HSE06 gives Ta<sub>Hf</sub>–Y<sub>Zr</sub> in HfZrO<sub>4</sub> [Pc, monoclinic] (atomically ordered alloy) (remark: some electrons of Ta_Hf–Y_Zr(-5) may be the host's own; Ta_Hf–Y_Zr(-5) may not be converged; shallow levels aren't counted) a lowest stable charge of -5 e.
r2SCAN with HSE06 band edges gives the Cu<sub>Ag</sub> defect in AgCuAl<sub>2</sub>Se<sub>4</sub> [I-42m, tetragonal] (growth conditions most conducive to defect formation) a formation energy with Fermi level in mid gap of -0.10 eV.
r²SCAN predicts that PdAuF<sub>5</sub> (01-1) [P-1, triclinic] (outermost layer F, subsurface F and PdAuF, from the bulk band edges) has an ionization energy of 7.4 eV.
r2SCAN+U gives the (111) surface of CaMnF6 [Fm-3m] (ending in half a plane of Ca over 3 F) a moment within spheres of topmost atoms (Mn) of 2.42 μB.
r2SCAN with HSE06 band edges gives the Al<sub>Ge</sub> defect in ZnGa<sub>2</sub>GeN<sub>4</sub> [I-42m, tetragonal] (remark: further charges may be stable) a transition level above valence band (0/-1) of 0.37 eV and a transition level below conduction band (0/-1) of 2.62 eV.
r2SCAN with HSE06 band edges gives Hf vacancy in HfV2O7 [Pa-3] a transition level above valence band (+1/0) of 1.44 eV, a transition level below conduction band (+1/0) of 2.71 eV, a transition level above valence band (0/-1) of 1.73 eV and a transition level below conduction band (0/-1) of 2.42 eV.
r2SCAN+rVV10 gives the sulfur–antimony anti-site defect pair in stibnite Sb<sub>2</sub>S<sub>3</sub> (charge: 0) an energy to exchange two nearby atoms of 2.40 eV.
r2SCAN+rVV10 gives a random alloy of Hf0.857Mo0.143S2 [P-3m1] a mean nearest neighbour distances (Hf–S) of 2.54 Å and a mean nearest neighbour distances (Mo–S) of 2.48 Å.
r2SCAN+rVV10 predicts that a small electron polaron in MgHgCd<sub>2</sub>Se<sub>4</sub> [I-42m, tetragonal] (remark: no self-trapped carrier was found) has a trapping energy of 0.00 eV.
r²SCAN predicts that the (110) surface of white tin (Sn) (outermost layer half a plane of Sn, subsurface Sn) has a work function of 4.2 eV. Measurements on Sn (β, I41/amd) find a work function of 4.39 eV (photoelectric threshold).
r2SCAN with HSE06 band edges gives the Cr<sub>Cu</sub> defect in Cu<sub>2</sub>GaBS<sub>4</sub> [I-4, tetragonal] (2a (0, 0, 0)) a transition level above valence band (-1/-2) of 2.63 eV and a transition level below conduction band (-1/-2) of 0.45 eV.
r2SCAN with HSE06 band edges gives the O<sub>i</sub> defect in Ba<sub>2</sub>PtZrO<sub>6</sub> [Fm-3m, cubic] (remark: further charges may be stable) a transition level above valence band (0/-1) of 2.46 eV, a transition level below conduction band (0/-1) of 0.85 eV, a transition level above valence band (-1/-2) of 2.65 eV and a transition level below conduction band (-1/-2) of 0.66 eV.